First-principles data

With harmonic transition-state theory on optB88-vdW//rev-vdW-DF2, we obtain for the CH$_3$C(O)CHC(CH$_2$)O* → CH$_3$CCHC(CH$_2$)O* + O* step on the (001) face of Al/Cu-terminated η2-CuAl, indexed with b < c < a (remark: the same calculation in rev-vdW-DF2 missed its lab check on barriers) a log10 of the forward rate constant in s⁻¹ at 200 °C of -1.3, a log10 of the forward rate constant in s⁻¹ at 300 °C of 1.0, a log10 of the forward rate constant in s⁻¹ at 400 °C of 2.6 and a log10 of the site-normalized backward rate constant in s⁻¹ at unit coverages, 300 °C of -2.1.
With DD-r2SCAN, we obtain for iridium at the titanium position in antiferrodistortive strontium titanium trioxide (total magnetization (μB): 1 for q = 0, 0 for q = -1) (remark: depends on the cell's size; may include a distortion of the host itself; such values missed their lab check) a vertical luminescence energy for conduction-band electron capture, initial defect charge 0 of 0.85 eV, a vertical optical transition energy for electron ionization at q = -1 of 2.45 eV, a vertical optical emission energy, defect to valence band, charge -1 before capture of 1.30 eV and a vertical photoionization energy for hole emission from charge state 0 of 2.90 eV.
With rev-vdW-DF2, we obtain for an ordered monolayer of the phosphonic acid C8H19O3P (R-PO(OH)2 → RPO3H* + ½ H2, R = octyl) on bare Pd(111) substrate (remark: not checked against measurements; r2SCAN+rVV10's magnetism here may be an artefact; a small difference, which magnifies errors) a differential reaction energy per molecule from 4.36 to 5.09 molecules/nm² (negative = favorable) of -0.6 eV.
Calculations on the reaction Co(acac)3(g) + 1/3 Si3H8(g) → CoSi(s) + 9/2 C2H4(g) + 6 CO(g) + 17/6 H2(g) (acac: acetylacetonate) with RPBE//rev-vdW-DF2 (remark: this method missed its lab check, putting depositions too far uphill) yield a ΔE$_{elec}$ of reaction of 6.91 eV, a free energy change of the reaction at 200 °C, 1 bar of each gas of -2.96 eV, a free energy change of the reaction at 300 °C, 1 bar of each gas of -4.76 eV and a free energy change of the reaction at 400 °C, 1 bar of each gas of -6.56 eV.
With ωB97M-V/SMD//B3LYP-D4, we obtain for the second saddle point for aqueous scission of the Si-N bond in Si(OH)3-NHSi(OH)3 by HF in the presence of HCl (silicon nitride cluster model) (3 further explicit waters, etchant at 1 mol/L, its parts already together, associative path; at this point: Si-N breaks) a Si–N(leaving group) Wiberg bond index of 0.22, an intrinsic atomic orbital (IAO) charge on the Si center of 1.94 e and a leaving N atom charge (IAO) of -1.01 e.
With HSE06, we obtain for La on Al's site next to a vacancy of O in alpha-Al2O3 (R-3c) (charge +1, spin 1/2, about C1 symmetry, nucleus: O with 4 Al at 1.81 to 1.98 Å, 1.81 Å from the atom with the most spin) a ¹⁷O A$_{iso}$ of -19.0 MHz, a ¹⁷O dipolar hyperfine coupling T (A∥ = a$_{iso}$ + 2T) of -3.44 MHz, a ¹⁷O quadrupole coupling constant of 2.43 MHz, a quadrupole asymmetry parameter of 0.61, a local spin population from Voronoi analysis of 0.025 electrons and a s-orbital spin population in the atom's PAW sphere of 0.002 electrons.
Calculations on interstitial Fe in zinc-blende GaAs (F-43m) (charge +2, spin 2, about C3v symmetry, nucleus: Fe with 4 As at 2.48 to 2.61 Å and 6 Ga at 2.86 to 3.00 Å, part of the defect and with the most spin) with PBEsol on HSE06 geometries yield a local spin population from Voronoi analysis of 2.921 electrons.
Calculations on B on Si's site next to interstitial H in HfSiO4 (I41/amd) (charge +1, spin 1/2, about C1 symmetry, nucleus: B with 4 O at 1.41 to 1.58 Å, part of the defect, 1.55 Å from the atom with the most spin) with r2SCAN on HSE06 geometries (remark: in a test radical the isotropic part was over 25% off the all-electron value) yield an a$_{iso}$(¹¹B) of -20.9 MHz and a dipolar hyperfine coupling T of ¹¹B (A∥ = a$_{iso}$ + 2T) of 2.72 MHz.